First-principles data

With r²SCAN, we obtain for anti-ThCr2Si2-type Gd2BiO2 ((001) biaxial strain, ε = +1%) a total magnetic moment per atom of 2.80 Bohr magnetons per atom.